DFT results

Compound  Space group  Functional  Result
RhPd5In2  Pbam  r²SCAN  minimum Rh–Pd interatomic distance 2.79 angstrom; first-neighbor distance r(Pd–Pd) 2.81 angstrom; minimum Rh–In interatomic distance 2.81 angstrom
LiSr2CuN2  P42/mnm  r²SCAN  minimum Cu–N interatomic distance 1.87 angstrom; minimum Li–N interatomic distance 1.95 angstrom; minimum Sr–N interatomic distance 2.63 angstrom
CsCaScBr6  P312  r²SCAN+rVV10  minimum Sc–Br interatomic distance 2.66 angstrom; minimum Ca–Br interatomic distance 2.87 angstrom; minimum Cs–Br interatomic distance 3.56 angstrom
K2HgTeSe  P21/m  r²SCAN+rVV10  minimum Hg–Se interatomic distance 2.55 angstrom; minimum Hg–Te interatomic distance 2.85 angstrom; minimum K–Se interatomic distance 3.21 angstrom
Ca3In8  C2/m  r²SCAN  first-neighbor distance r(In–In) 2.85 angstrom; minimum Ca–In interatomic distance 3.34 angstrom
FeRh2Ir9  P4/mmm  r²SCAN  minimum Fe–Ir interatomic distance 2.69 angstrom; first-neighbor distance r(Ir–Ir) 2.69 angstrom; minimum Rh–Ir interatomic distance 2.70 angstrom
Y2CrPt9  P4/mmm  r²SCAN  minimum Cr–Pt interatomic distance 2.74 angstrom; first-neighbor distance r(Pt–Pt) 2.74 angstrom; minimum Y–Pt interatomic distance 2.86 angstrom
IrBi4Br2  C2/m  r²SCAN+rVV10  minimum Ir–Bi interatomic distance 2.78 angstrom; first-neighbor distance r(Bi–Bi) 2.89 angstrom; minimum Bi–Br interatomic distance 2.93 angstrom
Ni2GaGeO6  R3  r²SCAN+U  minimum Ge–O interatomic distance 1.86 angstrom; minimum Ga–O interatomic distance 1.91 angstrom; minimum Ni–O interatomic distance 1.96 angstrom
Ir7Ga  Fm-3m  r²SCAN  minimum Ir–Ga interatomic distance 2.72 angstrom; first-neighbor distance r(Ir–Ir) 2.72 angstrom
LaTiPd6  P4/mmm  r²SCAN  first-neighbor distance r(Pd–Pd) 2.73 angstrom; minimum Ti–Pd interatomic distance 2.73 angstrom; minimum La–Pd interatomic distance 2.87 angstrom
CsGdTe3O8  R-3  r²SCAN  minimum Te–O interatomic distance 1.85 angstrom; minimum Gd–O interatomic distance 2.30 angstrom; minimum Cs–O interatomic distance 3.10 angstrom
CaPb3Zr4O12  P1  r²SCAN  minimum Zr–O interatomic distance 2.03 angstrom; minimum Ca–O interatomic distance 2.43 angstrom; minimum Pb–O interatomic distance 2.45 angstrom
MnTcO4Cl  C2/m  r²SCAN+U  minimum Tc–O interatomic distance 1.71 angstrom; minimum Mn–O interatomic distance 2.17 angstrom; minimum Mn–Cl interatomic distance 2.44 angstrom
Sc4GaGeN  Cmcm  r²SCAN  minimum Sc–N interatomic distance 2.12 angstrom; minimum Sc–Ga interatomic distance 2.82 angstrom; minimum Sc–Ge interatomic distance 2.82 angstrom
NaPu5Br12  C2/m  r²SCAN+rVV10  minimum Pu–Br interatomic distance 2.96 angstrom; minimum Na–Br interatomic distance 2.98 angstrom
CdMn5Cl12  C2/m  r²SCAN+U+rVV10  minimum Mn–Cl interatomic distance 2.54 angstrom; minimum Cd–Cl interatomic distance 2.63 angstrom
CsK2NpO4  C2/m  r²SCAN  minimum Np–O interatomic distance 1.98 angstrom; minimum K–O interatomic distance 2.63 angstrom; minimum Cs–O interatomic distance 3.01 angstrom
La6SbAs3S2  C2/m  r²SCAN+rVV10  minimum La–As interatomic distance 3.00 angstrom; minimum La–S interatomic distance 3.01 angstrom; minimum La–Sb interatomic distance 3.14 angstrom
V2MoAl  P4/mmm  r²SCAN  minimum V–Mo interatomic distance 2.63 angstrom; minimum V–Al interatomic distance 2.70 angstrom
Fr2CuH3  C2/c  r²SCAN  minimum Cu–H interatomic distance 1.61 angstrom; minimum Fr–H interatomic distance 3.19 angstrom
HgZn3(CO3)4  R32  r²SCAN  minimum C–O interatomic distance 1.28 angstrom; minimum Zn–O interatomic distance 2.04 angstrom; minimum Hg–O interatomic distance 2.39 angstrom
Mg15Zr  P-6m2  r²SCAN  first-neighbor distance r(Mg–Mg) 3.12 angstrom; minimum Mg–Zr interatomic distance 3.12 angstrom
Y4MgRu2Ag  R-3m  r²SCAN  minimum Y–Ag interatomic distance 3.01 angstrom; minimum Y–Ru interatomic distance 3.02 angstrom; minimum Y–Mg interatomic distance 3.07 angstrom